Calculated properties

Q: What does r2SCAN give for the SrSb2(0 1 0) surface in P2_1/m (10.8 Å thick film)?
A: The E_vac − E_F is 3.94 eV.